Simulation summary

Formula	Space group	System	Theory	Remark	Result
α-cristobalite SiO2(101) with 4.9 single silanols per nm²	-	band of the rock of CH3 bonded to N (the 4th highest in wavenumber of 4 such; 3 modes per cell) at the reacting site after the step Hf-O-H* + SiH(NMe2)3 → Hf-O-SiH(NMe2)2* + HNMe2 (earlier: HfCl4 binds at O-H and loses Cl as HCl, then H2O replaces the grafted group's Cl with OH, releasing HCl (three times)), 1.6 nm² cell	r2SCAN+rVV10	such values missed their lab check in r2SCAN+rVV10; the product may have lower forms	intensity-weighted band center in the harmonic approximation 1099 cm^-1; harmonic freq. (deuterated, H → D) 847 cm^-1
(110)-oriented silicon with hydrogen surface termination outside the reaction site	-	band of the bend of SiH bonded to Ge and two Si (2 modes per cell) at the reacting site after the step SiH2Cl2(g) → SiH2Cl* + Cl* (at two bonded surface atoms (bare Si and bare Ge)), simulation cell of 1.3 nm²	rev-vdW-DF2	the product may have lower forms	intensity-weighted band center in the harmonic approximation 604 cm^-1
bare Ir(111)	-	band of the Hf-Cl stretch of Cl bonded to Hf and Ir (one mode per cell) at the reacting site after the step HfCl4 → HfCl3* + Cl*, 1.0 nm² cell	rev-vdW-DF2	such values missed their lab check in r2SCAN+rVV10; the product may have lower forms	ν̃_harm 311 cm^-1
amorphous InGaZnO4 with a surface OH density of 6.9 nm⁻²	-	band of the O-H stretch of hydrogen-bonded OH bonded to Ga and In (one mode per cell) at the reacting site after the step O-MoO2Cl* + H2O → O-MoO2(OH)* + HCl (earlier: MoO2Cl2 binds at O-H and loses Cl as HCl), simulation cell of 1.2 nm²	rev-vdW-DF2	such values missed their lab check in r2SCAN+rVV10; one small patch, and a learned potential made the glass; the product may have lower forms	ν̃_harm 3433 cm^-1
diamond-cubic Ge	Fd-3m	Si on Ge's site next to interstitial F, at the measured lattice, charge -1, C3v symmetry, local vibrational mode: the 2nd highest of 2, 2-fold degenerate	r²SCAN	the cell may be too small; may depend on the cell's size and k-points	ν_harm 406 cm^-1; harmonic frequency with the defect's ²⁸Si replaced by ³⁰Si 395 cm^-1
amorphous HfO2 with 6.7 OH per nm²	-	band of the bend of OH bonded to two Hf (the 4th highest in wavenumber of 4 such; one mode per cell) at the reacting site after the step O-H* + MoO2Cl2 → O-MoO2Cl* + HCl, 1.2 nm² cell	rev-vdW-DF2	such values missed their lab check in r2SCAN+rVV10; one small patch, and a learned potential made the glass; the product may have lower forms	ν̃_harm 593 cm^-1
Ru(0001) (clean)	-	band of the rock of CH3 bonded to C (mixed with the skeletal bend at N bonded to two C and Ru; the 5th highest in wavenumber of 5 such; one mode per cell) at the reacting site after the step SiH3(NiPr2) → SiH3* + NiPr2*, simulation cell of 1.0 nm²	r2SCAN+rVV10	such values missed their lab check in r2SCAN+rVV10; the product may have lower forms	ν̃_harm 446 cm^-1; harmonic freq. (deuterated, H → D) 375 cm^-1
amorphous Si3N4 with surface NH2 (4.3 nm⁻²) and NH (4.3 nm⁻²)	-	loss peak (mostly the scissor of NH2 bonded to Si; the higher in wavenumber of 2 such) in the infrared difference spectrum (after less before, reacting groups only, field normal to the surface, 20 cm-1 line width) of the step N-H* + SiMe3(NMe2) → N-SiMe3* + HNMe2, simulation cell of 1.2 nm²	r2SCAN+rVV10	such values missed their lab check in r2SCAN+rVV10; one small patch, and a learned potential made the glass; the product may have lower forms	ν̃_harm 1576 cm^-1
2H-aluminum nitride	-	Hf–H complex (Hf_Al–H_i), charge -1, C1 symmetry, local vibrational mode: the highest of 3, mainly a stretch of Hf-H	RPBE at r2SCAN's lattice	-	ν_harm 1794 cm^-1
Al(111) (clean)	-	band of the skeletal bend at N bonded to two Al and two C (mixed with the symmetric Al-N stretch of N bonded to two Al and two C; one mode per cell) at the reacting site before the step SiMe3* → SiMe2* + Me* (earlier: SiMe3(NMe2) dissociates at its bond to NMe2), simulation cell of 1.1 nm²	r2SCAN+rVV10	such values missed their lab check in r2SCAN+rVV10	ν̃_harm 512 cm^-1; harmonic freq. (deuterated, H → D) 459 cm^-1